At the r2SCAN+rVV10 level, SnZnO2 [P4mm, no. 99] (at a pressure of 4.5 GPa) shows a volume per atom of 14.7 Å³/atom.

According to DFT-PBE, WGeSi [I4mm, no. 107] (biaxial ε∥ = +1.5%, (001) plane) has a volume per atom of 14.9 Å³/atom.

According to EAM (force field), PdCu2 [P-3m1] has a volume per atom of 13.1 Å³/atom.

At the DFT-PBEsol level, PbSnTe2 [P4/mmm, no. 123] (uniaxial strain ε = +0.75% along [100]) shows a volume per atom of 32.4 Å³/atom.